Computed values

Within r2SCAN on HSE06 geometries, a native N interstitial in β-Si₃N₄ (charge -2, spin 1/2, about C1 symmetry, nucleus: N with 3 Si at 1.69 to 1.74 Å, 4.23 Å from the atom with the most spin) (remark: this charge is never the stable one; in a test radical the isotropic part was over 25% off the all-electron value) is found to have an isotropic ¹⁴N hyperfine coupling a of 3.72 MHz and an axial ¹⁴N hyperfine coupling b (A∥ = a + 2b) of 1.18 MHz.